formula	case	method	remark	result
hydroxyl-covered anatase TiO2(001) with a terminal OH density of 4.7 × 10¹⁴ cm⁻²	N atom (bonded to 2 C, and to Ti of the surface) of intact adsorbed pyridine, 0.78 nm⁻² coverage	r2SCAN ΔSCF on r2SCAN+rVV10 geometries	not checked against measurements; the real surface's full reconstruction is left out	N 1s BE shift from N bonded to 2 C in gaseous pyridine 0.42 eV; initial-state part of the N 1s shift (relative to N bonded to 2 C in gaseous pyridine) 2.02 eV; final-state (screening) part of the N 1s shift (relative to N bonded to 2 C in gaseous pyridine) -1.60 eV
clean Cu(100)	N atom (in NH2; bonded to 2 H, and to 2 Cu of the surface) of the adsorbed product of the step NH3 → NH2* + H* (NH3 dissociates at a bond to H), 0.99 nm⁻² coverage	r2SCAN ΔSCF on r2SCAN+rVV10 geometries	not checked against measurements; the product may have lower forms	XPS chemical shift of N 1s vs. N bonded to 3 H in NH3(g) (adsorbate-free surface work function added) -3.38 eV; initial-state N 1s binding energy shift (vs. N bound to 3 H in gaseous NH3, work function of the adsorbate-free surface added) 0.99 eV; final-state (FS) term of the N 1s CLS (ref. N bound to 3 H in NH3 gas, adsorbate-free surface WF added) -4.37 eV
hydroxylated monoclinic HfO2(-111) surface (2.3 terminal OH/nm², 2.3 bridging OH/nm²)	N atom (in C16H41HfN4; bonded to 2 C and Hf; one of 3 alike) of reacted Hf(NEt2)4 (turned into C16H41HfN4 (with H from the slab, on O)), 0.57 nm⁻² coverage	HSE06 ΔSCF on r2SCAN+rVV10 geometries	not checked against measurements; other products may be lower	N 1s binding energy shift with respect to N bonded to 2 C and Hf in gas-phase tetrakis(diethylamido)hafnium -0.60 eV
Si(100)-(2×1) with one OH and one H coadsorbed on each dimer in a non-alternating arrangement along the row	N atom (bonded to 2 C and Ta; N-C 1.45 to 1.46 Å, N-Ta 1.98 Å) of intact adsorbed Ta(NMe2)5, 0.85 nm⁻² coverage	r2SCAN ΔSCF on r2SCAN+rVV10 geometries	not checked against measurements; the surface is metastable, as it has a lower form	N 1s core-level shift vs. N bonded to 2 C and Ta in gas-phase Ta(NMe2)5, averaged over 5 such atoms -0.22 eV; initial-state effect on the N 1s CLBE shift, referenced to N bonded to 2 C and Ta in Ta(NMe2)5 vapor, mean over 5 such atoms 0.78 eV; final-state effect in the N 1s core-level binding energy shift with respect to N coordinated to 2 C and Ta in gas-phase PDMAT, averaged over 5 such atoms -1.00 eV
SiO2(101) (α-cristobalite, single SiOH: 4.9 nm⁻²)	N atom (in C4H13N2O3Si; bonded to 2 C and Si; one of 2 alike) of the adsorbed product of the step O-SiH(NMe2)2* + O3 → O-SiH(NMe2)(NMeCH2-OOOH)* (earlier: SiH(NMe2)3 binds at O-H and loses NMe2 as HNMe2), 0.61 nm⁻² coverage	r2SCAN ΔSCF on r2SCAN+rVV10 geometries	not checked against measurements; the product may have lower forms	N 1s core-level shift relative to N bonded to 2 C and Si in gas-phase SiH(NMe2)3 0.88 eV; initial-state term of the nitrogen 1s core-level shift (CLS), taking nitrogen bonded to 2 C and Si in an isolated SiH[N(CH₃)₂]₃ molecule as zero 1.51 eV; ΔBE_FS(N 1s) vs. N bonded to 2 C and Si in gas-phase HSi(NMe2)3 -0.63 eV
bare, unpassivated (10-10) GaN	N atom (bonded to 2 C and Si, and to Ga of the surface) of intact adsorbed SiMe3(NMe2), 1.01 nm⁻² coverage	PBEsol ΔSCF on r2SCAN+rVV10 geometries	not checked against measurements; at best metastable, as a reacted form is lower	N 1s binding energy shift vs. N bound to 2 C and Si in gas-phase DMATMS 0.96 eV
clean Rh(111)	N atom (bonded to 2 H and C, and to Rh of the surface) of intact adsorbed tBuNH2, 1.01 nm⁻² coverage	r2SCAN ΔSCF on r2SCAN+rVV10 geometries	not checked against measurements	core-level N 1s binding-energy shift (relative to N bonded to 2 H and C in gaseous tBuNH2, after adding the adsorbate-free surface's work function) 0.16 eV; initial-state part of the N 1s shift (relative to N bonded to 2 H and C in gaseous tBuNH2, after adding the adsorbate-free surface's work function) 3.21 eV; final-state (screening) part of the N 1s shift (relative to N bonded to 2 H and C in gaseous tBuNH2, after adding the adsorbate-free surface's work function) -3.05 eV
hydroxylated (0001) surface of α-Al2O3 with a bridging OH density of 15.3 nm⁻²	N atom (in C8H17Cu2N2; bonded to 2 C and Cu; one of 2 alike) of the adsorbed product of the step O-H* + [Cu(iPr-amd)]2 → O-Cu2(iPr-amd)* + HiPr-amd (iPr-amd = N,N'-diisopropylacetamidinato), 0.73 nm⁻² coverage	PBEsol ΔSCF on r2SCAN+rVV10 geometries	not checked against measurements; the product may have lower forms	core-level N 1s binding-energy shift (relative to N bonded to 2 C and Cu in gaseous [Cu(iPr-amd)]2) -0.58 eV